First-principles data

## Ru3Ni (Cmc21), (110) surface, 4.5 Å film
DFT-LDA results
density of states within about 0.2 eV of the Fermi level: 1.626 states/eV per atom

## bcc Fe (Im-3m), (111) surface, 7.4 Å film
GGA-PBEsol results
density of states within about 0.2 eV of the Fermi level: 1.090 states/eV per atom
spin polarisation near the Fermi level: -16.94 %
largest spin moment on one atom: 2.840 μB